When the band of the Si-O stretch of OH bonded to Si (mixed with the bend of OH bonded to Si; motion of the slab's own bonds; the higher in wavenumber of 2 such; 2 modes per cell) at the reacting site after the step O-H* + Si(nPr)(OMe)3 → O-Si(OMe)3* + C3H8 on amorphous SiO<sub>2</sub> surface carrying 4.1 × 10¹⁴ OH/cm² (A<sub>cell</sub> = 1.5 nm²) is calculated with r2SCAN+rVV10 (remark: not checked against measurements; one small patch, and a learned potential made the glass; the product may have lower forms), the out-of-plane IR intensity per cell is 110 km/mol.
When the band of the wag of GeH2 bonded to Ge (mixed with the wag of H bonded to Ge and Si; the higher in wavenumber of 2 such; one mode per cell) at the reacting site after the step Ge2H6(g) → Ge2H5* + H* (at the two atoms of one dimer (bare Ge and bare Ge)) on (2×1) reconstruction of clean Si(001) (A<sub>cell</sub> = 2.4 nm²) is calculated with PBEsol (remark: not checked against measurements; the product may have lower forms; rough, from few k-points), the integrated IR absorption intensity per cell, summed over both in-plane polarisations is 210 km/mol.